V6RhGa (space group Pm-3), no spin
functional: DFT (PBE)
volume per atom: 13.6 A^3/atom

Ba$_2$CrMn$_3$P$_4$ (space group P4$_2$/mcm)
functional: r²SCAN+rVV10
volume per atom: 20.7 A^3/atom

Si$_3$ON$_3$H (space group Pm)
functional: DFT (r2SCAN)
volume per atom: 13.5 A^3/atom

LuCuO$_2$ (space group P6$_3$/mmc)
functional: r²SCANh
volume per atom: 14.5 A^3/atom